Simulation summary

crystal, space group, case, theory, remark, result
amorphous WO3 with 4.1 OH per nm² (a model of tungsten's native oxide), -, "MoO2Cl2 adsorbed, 1.46 nm² cell, gas at 10 Pa", transition-state theory on ωB97M-V//r²SCAN+rVV10, not checked against measurements; one patch of a glass that a learned potential made, "log10 of the equilibrium fractional coverage by the intact molecule, ignoring reactions (250 °C) -5.8"
one Mg atom on free-standing graphene with a trivacancy, -, -, RPBE on r²SCAN+rVV10 geometries, the same calculation in r2SCAN+rVV10 missed its lab check, "binding energy (at its deepest site, against the free atom, positive if bound) 2.24 eV; energy relative to the free atom (at the transition state for passing through) -1.71 eV; energy relative to an adatom on the pristine sheet (at its deepest site) -2.29 eV; energy relative to an adatom on the pristine sheet (at the transition state for passing through) -1.76 eV"
C2H4 adsorbed on bare amorphous InGaZnO4, -, "coverage 0.86 per nm², intact", r²SCAN+rVV10, "one small patch, and a learned potential made the glass; a bond of the surface opens", shortest bond from adsorbate C to surface Ga 1.95 Å; shortest bond from adsorbate C to surface O 1.41 Å; largest change in C-C bond length on adsorption 0.206 Å; largest change in C-H bond length on adsorption 0.020 Å
HgCd2, "I4/mmm, no. 139", r2SCAN-relaxed structure, r²SCAN + Boltzmann transport with a constant mean free path, not checked against measurements, "transverse orbital magnetoresistance Δρ/ρ (averaged over three axes, with field times mean free path at 100 T nm) 2.2 %; transverse orbital magnetoresistance Δρ/ρ (averaged over three axes, with field times mean free path at 1000 T nm) 46 %; longitudinal orbital magnetoresistance Δρ/ρ (averaged over three axes, with field times mean free path at 100 T nm) 1.6 %; longitudinal orbital magnetoresistance Δρ/ρ (averaged over three axes, with field times mean free path at 1000 T nm) 24 %"
unsupported (111) nanosheet comprising 3 cationic layers of orthorhombic Pbcn-HfO2, -, "indices based on a 4.9 × 5.7 × 5.2 Å unit cell, bare surfaces", r²SCAN+rVV10, not checked against measurements; it may have no barrier to the lower form; only metastable, "spacing between cation layers 1 and 2 (counted from the surface, mean of both faces) 3.016 Å"
hydroxylated monoclinic ZrO2(-111) with 4.5 bridging OH nm⁻², -, "reaction O-H* + HfCl4 → O-HfCl3* + HCl at a full inhibitor layer of trimethoxy(propyl)silane (bound by Si(nPr)(OMe)3 + H* → SiC5H13O2* + CH4O; 2.3 per nm²), less one molecule per cell,, at a gas pressure of 10 Pa, in a 1.33 nm² simulation cell", transition-state theory on rev-vdW-DF2//r²SCAN+rVV10, not checked against measurements; no saddle was found; the products lie above the transition state; with estimated vibrations, "log10 of the net rate per site in s⁻¹, ignoring competing reactions (150 °C) 4.0; log10 of the net rate per site in s⁻¹, ignoring competing reactions (250 °C) 4.1; log10 of the net rate per site in s⁻¹, ignoring competing reactions (350 °C) 4.1"
rutile TiO2 with 1 Ba for Ti and 2 interstitial H in 8 formula units, -, "lowest arrangement found, stress-free, space group Cm", r²SCAN+rVV10, not checked against measurements; the rutile cell is partly reconstructed, mean bond length of Ti 1.924 Å; shortest bond of Ti 1.806 Å; effective coordination number of Ti 5.2; largest displacement of Ti from its ideal site 0.64 Å; mean bond length of Ba 2.547 Å; shortest bond of Ba 2.408 Å
near-interface N vacancy in Si2N2O/Si(001), -, "at a depth of 1.7 Å in amorphous Si2N2O from interface 2, 3-fold coordinated by Si", TASK, one site in one model; shallow levels aren't counted; a nearby site is lower; a lower state of another sort isn't counted, stable charge with the Fermi level at the VBM of Si 1 e; stable charge with the Fermi level at the CBM of Si 0.00 e